When rock-salt PbSe (uniaxial strain ε = -2.4% along [111]) is calculated with HSE06 hybrid DFT (remark: without LO-TO splitting), the highest zone-center phonon frequency is 46 cm-1. Experiment gives unstrained PbSe (Fm-3m) a zone-centre TO phonon of 5.4 meV (far-infrared reflection).
When Ti3Ge in Cmcm is calculated with r2SCAN+rVV10, the formation energy is -0.49 eV/atom.
When Ta3Mn2Fe in P4/mmm is calculated with DFT-LDA, the density of states within about 0.2 eV of the Fermi level is 0.615 states/eV per atom, the spin polarisation near the Fermi level is 41.22 % and the largest spin moment on one atom is 0.673 μB.
We ran TASK on Ga5AlP4As2 in P3m1 and found that its mean electron effective mass is 0.29 m_e.
We ran HISS on RaCd2Bi2 in P-3m1 and found that its volume is 35.7 Å³/atom.
When ZrNbO4F in P2221 is calculated with DFT (PBEsol), the static dielectric constant is 27.9.
We ran r2SCAN meta-GGA on CaNiAu in Imma and found that its calculated band gap is 0.00 eV.
When Au3Ni in P63/mmc is calculated with vdW-DF-cx, the volume is 15.9 Å³/atom.
We ran DFT (PBEsol) on Ti4C2GeZn in P-6m2 and found that its lowest optical phonon at the zone centre (negative if imaginary) is 90.25 cm⁻¹, its resistivity from phonons at 300 K (in the basal plane) is 16.24 μΩ cm, its resistivity from phonons at 300 K (along c) is 114.3 μΩ cm, its electron-phonon coupling constant λ is 0.292 and its electrons' mean free path at 300 K is 8.587 nm.
When NaAgS in P4/nmm is calculated with DFT (PBEsol), the bulk modulus is 49 GPa.
When MnSnO3 in R-3 (lattice parameters set to MgSnO3 values) is calculated with PBEsol+SOC, the calculated band gap is 0.00 eV.
When NbCoMo4 in Cmm2 is calculated with HISS, the calculated band gap is 0.00 eV.
We ran BLYP on ordered Sc0.2In0.6Al0.2N in R3m and found that its calculated band gap is 0.75 eV.
When 1T-TiS2 in P-3m1 (uniaxial strain ε = -2% along [11-20]) is calculated with GFN1-xTB (tight binding) (remark: doubtful: it relaxed to a cell whose proportions differ from the given one's by over 8%; without LO-TO splitting), the highest zone-center phonon frequency is 314 cm-1.
We ran GFN1-xTB (tight binding) on InGa2AlP3Sb in Cm and found that its bulk modulus is 67 GPa.
We ran HSE06 hybrid DFT on MgCdZnSeS2 in C2 (remark: doubtful: it includes the strain energy of another functional's geometry) and found that its energy of mixing from MgCdZnS3 and MgCdZnSe3 in the Imm2 structure is 1.478 meV/atom.
We ran optB86b-vdW on ZrNbTiN3 in P-3m1 and found that its formation energy is -1.65 eV/atom.
When CrB-type NiB is calculated with HSE06 hybrid DFT, the density of states within about 0.2 eV of the Fermi level is 0.191 states/eV per atom and the mean Fermi velocity is 6.981 10⁵ m/s.
We ran DFT-LDA on Sr2GaSi in Amm2 and found that its volume is 27.5 Å³/atom.
When Be2Zn3S3Se2 in R3m is calculated with DFT (PBEsol), the elastic constant C13 is 43.84 GPa, the elastic constant C33 is 159.9 GPa, the elastic constant C44 is 34.47 GPa, the Poisson's ratio (Hill average) is 0.285, the longitudinal speed of sound in a polycrystal is 5.535 km/s and the transverse speed of sound in a polycrystal is 3.036 km/s.
When ordered Cd0.5Zn0.5Se0.5Te0.5 in R3m ((10-10)-plane biaxial strain: +1.6%, cell clamped out of plane) is calculated with DFT-LDA, the energy relative to the unstrained cell is 5.239 meV/atom and the mean in-plane stress, positive in tension is 1.845 GPa.
When Ca2Zn2SiAs in P-6m2 is calculated with WC, the density of states within about 0.2 eV of the Fermi level is 0.534 states/eV per atom.
When Rh5Ni in P4/mmm (uniaxial strain ε = -2% along [001]) is calculated with r2SCAN meta-GGA, the lattice constant a is 2.698 Å, the lattice constant c is 10.82 Å, the density is 12.09 g/cm³, the mean distance to the nearest neighbour is 2.602 Å, the shortest distance from Ni to its first shell of neighbours is 2.534 Å and the longest distance from Ni to its first shell of neighbours is 2.698 Å.
We ran r2SCAN meta-GGA on Mg3In in P63/mmc (lattice parameters set to Ti3In values) and found that its calculated band gap is 0.00 eV. As measured, unstrained Mg3In (AuCu3 type, Pm-3m) has a band gap of 0 eV (a metal, no gap).